When a vacancy of N in wurtzite AlN (P63mc) (charge 0, spin 1/2, about Cs symmetry, nucleus: N with 4 Al at 1.88 to 1.90 Å, 4.82 Å from the atom with the most spin, mean of 2 alike) is calculated with r2SCAN on HSE06 geometries, the quadrupole coupling eQVzz/h of ¹⁴N is 0.19 MHz and the net spin on the atom (in its Voronoi cell) is 0.038 electrons.
We ran r2SCAN on HSE06 geometries on Au on Si's site in β-Si3N4 (P63/m) (charge -2, spin 1/2, about C1 symmetry, nucleus: N with 2 Si at 1.65 Å and 1 Au at 2.04 Å, 2.04 Å from the atom with the most spin) and found that its quadrupole coupling eQVzz/h of ¹⁴N is -2.08 MHz and its net spin on the atom (in its Voronoi cell) is 0.088 electrons.
When the point defect Ga_N in gallium nitride (GaN) (charge 0, spin 1, about C3v symmetry, nucleus: N with 4 Ga at 1.93 to 1.97 Å, 3.25 Å from the atom with the most spin, mean of 6 alike) is calculated with r2SCAN on HSE06 geometries, the quadrupole coupling eQVzz/h of ¹⁴N is 0.38 MHz and the net spin on the atom (in its Voronoi cell) is 0.077 electrons.